We ran B3LYP-D4/C-PCM with no outer waters on the dication [Ru(C2H3N3)(OH)(H2O)4]²⁺ in water (octahedral, doublet, ligand bound by 1 ring N, protonated at ring N; ligand, in any protonation state: 1,2,3-triazole) and found that its bond length d(Ru–N) to the ligand's ring donor atom is 2.022 Å, its ruthenium–hydroxide bond length is 1.912 Å, its shortest Ru–O_w bond distance is 2.062 Å and its d_max(Ru–OH2) is 2.143 Å. We ran transition-state theory on optB88-vdW//r²SCAN+rVV10 on MoCl5 adsorbed on a full inhibitor layer of butanal (bound by butanal → C4H7O* + ½ H2; 5.6 per nm²), less one molecule per cell, on clean TiN(100) surface (1.78 nm² cell, gas at 10 Pa) (remark: not checked against measurements; its electronic state is in doubt; the adsorbed precursor is ionized, so this holds only at about one per cell; with estimated vibrations) and found that its log10 of the equilibrium fractional coverage by the intact molecule at 400 °C, ignoring reactions is -1.3. We ran ωB97M-V//r²SCAN+rVV10 on [Al(NMe2)3]2 adsorbed on α-cristobalite SiO2(101) with 4.9 single silanols per nm² (coverage 0.61 per nm², intact) (remark: the same calculation in r2SCAN+rVV10 missed its lab check) and found that its adsorption energy, negative when adsorption is favourable is -1.35 eV. When the aqueous-phase F⁻ attack that cleaves the Si–N bond of the SiN_x model cluster Si(NH2)2(OH)-N(SiH3)2 (3 further explicit waters, etchant at 1 mol/L, associative path) is calculated with ωB97M-V/SMD//B3LYP-D4 (remark: this method missed its lab check), the Gibbs energy change ΔG for forming the prereaction complex from the separated reactants at 25 °C is 16.5 kJ/mol, the Gibbs free energy change at 25 °C from the separated reactants to transition state 1 (Si-F bond-forming step) is 46.4 kJ/mol, the free energy ΔG of the reaction intermediate referenced to infinitely separated reactants (adduct, 25 °C) is 35.6 kJ/mol, the relative free energy of TS2 at 25 °C (Si-N cleavage, separated reactants taken as zero) is 86.6 kJ/mol and the relative free energy of the product complex (PC) at 25 °C, with the sum of the isolated reactants set to zero is 10.5 kJ/mol. We ran r²SCAN-D4/SMD//B3LYP-D4 on the aqueous cleavage of the Si-H bond of Si(AsH2)(SiH3)(OH)-H (a cluster model of silicon with arsenic) by water (3 further explicit waters, in pure water, associative path) (remark: this method missed its lab check) and found that its Gibbs energy change ΔG for forming the prereaction complex from the separated reactants at 25 °C is 10.6 kJ/mol, its free energy of TS1 with respect to the isolated reactants at 25 °C (Si–O formation with 2 H transfers) is 81.9 kJ/mol, its free energy ΔG of the reaction intermediate referenced to infinitely separated reactants (adduct, 25 °C) is 81.7 kJ/mol, its ΔG_TS2 (Si-H breaking + H transfer, T = 25 °C, relative to the free reactants) is 77.6 kJ/mol and its relative free energy of the product complex (PC) at 25 °C, with the sum of the isolated reactants set to zero is -72.3 kJ/mol. When an In atom (bonded to 6 O; 3.57 Å from the defect) at interstitial H (charge +1; as a hydroxyl; nearest metals Zn at 2.4 Å, Ga at 2.5 Å, In at 2.8 Å, In at 2.9 Å and Zn at 2.9 Å) in InGaZnO4 with an amorphous structure is calculated with r²SCAN (remark: not checked against measurements; a learned potential made the glass; includes a lasting rearrangement of the glass; without the cell's charged background, about 0.2 eV higher per unit of positive charge; with the core hole its sign may differ), the initial-state In 1s core-level binding energy shift relative to the In average in the defect-free film is -0.20 eV and the initial-state In 1s core-level shift (CLS) from the same atom's binding energy in the pristine structure is 0.15 eV. We ran HISS on a selenium-on-oxygen substitution in m-hafnium oxide (on the O site with 4 Hf neighbours at a mean 2.20 Å, net spin 0 μB at charge +6 and 1 μB at charge +5, in a metastable form at charge +6) (remark: it has rearranged away from the named sites; one charge is never the lowest (negative U); an unsure charge correction; this method missed its lab check) and found that its (+5/+6) level relative to the valence band maximum is 1.10 eV and its (+5/+6) level's depth below the conduction band minimum is 5.48 eV. We ran TASK on r²SCAN geometries on GaN (P63mc) with Sn on 1.39% of the Ga sites (6.1×10²⁰ cm⁻³) (periodic array of neutral dopants, at the undoped r2SCAN lattice, no spin-orbit coupling) (remark: not checked against measurements) and found that its Fermi energy above the conduction band edge for jellium doping of the pure host to the same electron density is 0.947 eV. We ran HSE06 at r²SCAN's lattice on an indium-on-gallium substitution neighboring hydrogen at an interstitial site in beta-gallium oxide (C2/m) (charge +1, at a 6-fold site of Ga, C1 symmetry, local vibrational mode: the highest of 3, mainly a stretch of O-H) (remark: rough, as the stretch pulls hard on its neighbours) and found that its ω_harm (80-site cell, 1 k-point) is 3272 cm⁻¹. We ran r²SCAN+rVV10 on the band of the antisymmetric C-H stretch of CH3 bonded to C (6 modes per cell) at the reacting site after the step Si-H* + Hf(NEtMe)4 → Si-Hf(NEtMe)3* + HNEtMe on Si(111) with a full monolayer of H in on-top sites (1.2 nm² cell) (remark: the product may have lower forms) and found that its harmonic freq. (intensity-weighted avg.) is 3091 cm⁻¹, its anharmonicity-corrected wavenumber (Morse model) is 2962 cm⁻¹ and its harmonic frequency of the deuterated isotopologue (D replacing H) is 2289 cm⁻¹. We ran DD-RSH-CAM on a tantalum-on-boron substitution in zinc-blende boron phosphide (F-43m) and found that its nearest-neighbour Ta–P distance, charge state +2 is 2.26 Å, its distance of the Ta atom from the lattice site, charge +2 is 0.87 Å, its nearest-neighbour Ta–P distance, charge state +1 is 2.25 Å and its distance of the Ta atom from the lattice site, charge +1 is 1.02 Å. When N in place of one Ru atom 0.7 Å below the Ru(10-10) surface (N relaxes off the site) is calculated with rev-vdW-DF2 (remark: this method missed its lab check on pure metals; metastable, as the impurity lies lower away from the site), the substitution energy E_sub with NH3 gas minus 3/2 H2 as the N reservoir and solid Ru as the Ru reservoir is 1.74 eV and the E_segr from a like site at 4.6 Å depth to this site (negative if exothermic) is -2.30 eV. When interstitial H in non-crystalline In-Zn oxide of metal ratio In:Zn = 1:1 (mean over samples) is calculated with HSE06 (relaxed in HSE06) (remark: a learned potential made the glass; the activation energy is too high, to judge by measurements), the percolation barrier for migration, referenced to the deepest site, charge +1 is 1.25 eV. When the aqueous oxidation of the Si-Si bond of Si(OSiH3)(SiH3)(OH)-SiH3 (a cluster model of silicon with oxygen) by peracetic acid (3 further explicit waters, etchant at 1 mol/L, multistep oxidation) is calculated with LC-ωPBE-D3(BJ)/SMD//B3LYP-D4 (remark: this method missed its lab check), the Gibbs free energy barrier at 25 °C (largest rise from the reactants or any preceding minimum) is 96.8 kJ/mol and the log10 k (Eyring, per bond, k in s⁻¹, 25 °C, 1 M etchant) is -4.2. We ran GGA-PBEsol on La-doped monoclinic ZrO2 (P21/c) with La on 6.25% of cation sites and charge-compensating vacancies on 1.56% of O sites (clamped to the polar phase's (001) plane at +3% biaxial strain, in its own lowest orientation, one quasi-random Zr30La2O63 cell) (remark: not checked against measurements) and found that its smallest of the three pseudocubic lattice parameters is 5.136 Å, its intermediate axis length of the pseudocubic unit cell is 5.228 Å and its longest edge of the pseudocubic cell is 5.443 Å. When the (10-10)-oriented 180° domain wall in Al0.870B0.130N with the wurtzite structure (the zigzag inversion boundary IDB*, one random arrangement of 216 sites) is calculated with r²SCAN+rVV10, the a-axis lattice parameter (single domain) is 3.042 Å and the single-domain lattice parameter c is 4.867 Å. We ran RPBE on rescaled rev-vdW-DF2 geometries on the P adatom on the mixed Ni/Si-terminated NiSi(010) surface (axes b < a < c, 1.7 P atoms/nm², most stable site) (remark: the same calculation in rev-vdW-DF2 missed its lab check on pure metals) and found that its E_ads(P) vs. PH3(g) − 3/2 H2(g) (exothermic if < 0) is -1.06 eV. We ran HSE on Cu on Ga's site in zinc-blende GaAs (F-43m) (in its lowest form at each charge) and found that its relaxation volume (charge state -2, electron reservoir at the VBM) is -3.4 Å³, its Ω_rel for q = -2 with E_F at the conduction-band minimum is -40.9 Å³, its linear strain dependence of the formation energy under in-plane biaxial tension on (001), defect charge -2, Fermi level pinned at the valence band edge is 17 meV/% and its slope of defect formation energy vs. tensile strain, uniaxial stress along [110], charge -2, Fermi level at the valence band edge is 9 meV/%. We ran rev-vdW-DF2 on CH3C(C)(CH3)NH2 adsorbed on the Co(0001) surface and found that its shortest C–Co bond length between adsorbate and surface is 1.83 Å, its shortest N–Co bond length between adsorbate and surface is 2.09 Å, its longest C-C bond length in the adsorbate is 1.53 Å and its C–N bond length in the adsorbate is 1.51 Å. We ran PBE0-D3(BJ)//ωB97X-D3(BJ) on the gas-phase DEA reaction Si3Cl8 + e⁻ → SiCl3SiClSiCl3 + Cl⁻ (parent molecule: octachlorotrisilane) (remark: not checked against measurements) and found that its thermochemical threshold at 0 K is 0.86 eV. When the reaction Mg(C5H5)2(g) → MgC5H5* + C5H5* (dissociative adsorption; MgC5H5 goes to the P atom and C5H5 to the Ga atom) at two bonded surface atoms (bare Ga and bare P) on clean GaP(110) (1.25 nm² cell) is calculated with r²SCAN+rVV10, the bond distance of the new Mg-P bond in the product state is 2.57 Å and the bond distance of the new C-Ga bond in the product state is 2.05 Å. When Y2CH2 (P-3m1) (r2SCAN structure) is calculated with HSE (remark: its Fermi surface is small, so slight doping could change this greatly), the ⟨v_F⟩ is 3.79 ×10⁵ m/s. When Sr-doped wurtzite ZnO with Sr on 16.7% of cation sites (stress-free, one quasi-random Zn40Sr8O48 cell, single domain) is calculated with r²SCAN+rVV10 (remark: not checked against measurements), the elastic modulus C11 is 167 GPa, the elastic modulus C12 is 112 GPa, the elastic modulus C13 is 99 GPa, the elastic modulus C33 is 163 GPa and the elastic modulus C44 is 31 GPa. When the reaction H2* → 2 H* on Mo(110) precovered with 2.3 PhEt per nm² (1.75 nm² cell, PhEt: ethylbenzene) is calculated with optB88-vdW//rev-vdW-DF2 (remark: the same calculation in rev-vdW-DF2 missed its lab check on clean surfaces' barriers), the E_TS − E(separately adsorbed products) is 0.99 eV and the saddle-point energy with respect to the gaseous reactant is -0.29 eV. When the aqueous cleavage of the Si-O bond of Si(C3H7)(OH)2-OSiH3 (a cluster model of a low-k film or a silane's monolayer) by water (helped by H3PO4) (3 further explicit waters, etchant at 1 mol/L, associative path) is calculated with r²SCAN-D4/SMD//B3LYP-D4 (remark: this method missed its lab check; the change with temperature is unreliable), the log10 k (Eyring, per bond, k in s⁻¹, 80 °C, 1 M etchant) is -1.7 and the log10 k (Eyring, per bond, k in s⁻¹, 160 °C, 1 M etchant) is -0.9. When an erbium-on-indium substitution in zinc-blende indium phosphide (neutral) is calculated with r²SCAN, the Er off-site displacement Δr is 0.01 Å. When C in place of one Sc atom 2.6 Å below the Sc-terminated ScSi(010) surface (axes c < a < b, C relaxes off the site) is calculated with BEEF-vdW on rescaled rev-vdW-DF2 geometries (remark: the same calculation in rev-vdW-DF2 missed its lab check on pure metals; run without spin, though it may be magnetic; metastable, as the impurity lies lower away from the site), the E_sub (C from CH4(g) − 2 H2(g), Sc to Sc(s)) is 5.69 eV. We ran r²SCAN+rVV10//rev-vdW-DF2 on solid Zn(C9H16NO2)2 (C9H16NO2 has SMILES CCOC([O-])=CC(C)=NC(C)C) (molecular crystal, space group P21/c, 4 formula units per primitive cell) (remark: the same calculation in rev-vdW-DF2 missed its lab check on differences between like compounds) and found that its E_sub (no ZPE or thermal corrections) is 147.0 kJ/mol and its latent heat of sublimation at 298 K, estimated by subtracting 2RT from the static energy is 142.0 kJ/mol. When KCu4As2 (R-3m) (r2SCAN structure) is calculated with HSE06 + Boltzmann transport with a constant relaxation time (remark: the same calculation in r2SCAN missed its lab check on Hall coefficients for a constant mean free path; the mean Hall coefficient's sign depends on the scattering that is assumed; so anisotropic that a polycrystal's value can lie far from the mean; numerically unsure, as it hardly conducts in one direction), the weak-field ordinary Hall coefficient at 295 K with the magnetic field along the a axis is -1.89 ×10⁻¹⁰ m³/C, the low-field ordinary R_H (295 K, H ∥ c) is 4.45 ×10⁻¹⁰ m³/C and the direction-averaged initial slope dρ_H/dB of the ordinary Hall resistivity at 295 K (negative if electron-like) is 0.224 ×10⁻¹⁰ m³/C. We ran ωB97M-V//ωB97X-D3(BJ) on gaseous BBr3(OMe2) (name: tribromo(dimethyl ether)boron) and found that its energy of the optimised cation relative to the vertically ionised molecule is -0.51 eV. When the reaction N-H* + Hf(MeCp)2Me(OMe) → N-Hf(MeCp)2Me* + MeOH (Hf(MeCp)2Me(OMe) = methoxo(methyl)bis(methylcyclopentadienyl)hafnium) at a full inhibitor layer of acetylacetone (enol) (bound by Hacac + NH2* → C5H7O2* + NH3; 3.4 per nm²), less one molecule per cell, on amorphous Si3N4 with 4.3×10¹⁴ cm⁻² NH2 and 4.3×10¹⁴ cm⁻² NH (1.16 nm² cell) is calculated with ωB97M-V//r²SCAN+rVV10 (remark: not checked against measurements; a higher saddle may lie on the way; a spectator ligand has slipped on or left its metal; its edge-sharing tetrahedra may be unusually reactive; one patch of a glass that a learned potential made; the slab has a lower form), the ΔE_TS (vs. separated reactants) is 2.26 eV, the E_a from the adsorbed state is 3.35 eV and the transition-state energy difference between the inhibited and uninhibited surfaces (inhibited − uninhibited, each at its best site) is 2.43 eV. When the reaction H(surface) + HF(g) → F(surface) + H2(g) on 4H-SiC(0001), with one H on each top Si atom, after replacing 9.2 H per nm² by F (0.98 nm² cell) is calculated with rev-vdW-DF2//r²SCAN+rVV10 (remark: r2SCAN+rVV10 missed its lab check on metals; a rebuilt layer, which a real surface needn't reach; on the hexagonally stacked one of this polytype's two terraces), the average ΔE of reaction over the coverage range from zero to the present coverage is -1.27 eV and the ΔE_r averaged over the coverage interval starting at 6.1 nm⁻² and ending at this coverage is -1.27 eV.